Compound & Symmetry & System & Method & Remark & Result & measured \\
\hline
Cu3AgI4 & P-43m & - & WC & - & volume per atom 28.0 Å³/atom & - \\
Hf3SnSi2Ge2O16 & Pmm2, orthorhombic & - & mBJ & - & electron band mass 0.44 mₑ & - \\
ordered Si0.5Ge0.25Sn0.25 & P-6m2, hexagonal & Pb(Sn), 1 in 8 & PBEsol & - & substitution energy E_sub 0.72 eV & - \\
SnSi2O6 & C2/c, monoclinic & (001) slab, 7.7 Å film & PBE & - & E_surf 1.75 J/m² & - \\
ordered Hg0.5Zn0.5Se0.5Te0.5 & R3m, rhombohedral & - & PET-OMAD-S (machine-learned potential) & - & volume per atom 28.3 Å³/atom & - \\
4H-SiC & - & P(C) (site 1 of 2), 1 in 16 & GFN1-xTB (tight binding) & - & theoretical width of the largest electronic gap close to E_F 1.230 eV; theoretical energy gap between occupied and unoccupied states 0.000 eV & undoped SiC (4H, P63mc): band gap = 3.26 eV (indirect) \\
Al3PAsSb & Cm, monoclinic & (010) slab, 6.1 Å film & PBEsol & - & CBM depth below vacuum 5.15 eV & - \\
Au2S3 & Fdd2, orthorhombic & - & MACE-MPA-0 (machine-learned potential) & - & ΔE_f 0.07 eV per atom & - \\
chalcopyrite ZnSnP2 & I-42d, tetragonal & (110) slab, 6.0 Å film & PBEsol & - & E_surf 0.85 J/m² & - \\
Ni2InSb & Pmn2_1, orthorhombic & - & PBE & - & unit cell dimension a 3.798 Å; b lattice parameter 6.034 Å; cell parameter along the c axis 5.988 Å; ρ 8.565 g cm⁻³; average nearest-neighbor distance ⟨d_NN⟩ 2.564 Å; smallest interatomic separation 2.496 Å & - \\
Si2N2O & Cmc21 & neutral H interstitial, 40-atom cell & PBEsol & doubtful & largest atomic spin magnetic moment 0.697 μ_B & - \\
ordered LuTa0.5Nb0.5O4 & P2, monoclinic & N(O) (site 1 of 4), 1 in 16 & r2SCAN+rVV10 & doubtful: it includes the strain energy of another functional's geometry & substitution energy E_sub 5.32 eV & - \\